Calculated properties

Q: What does HSE06 give for wurtzite BeO?
A: The computed smallest direct gap is 9.622 eV.
In experiments on it, the band gap is 10.59 eV (wurtzite).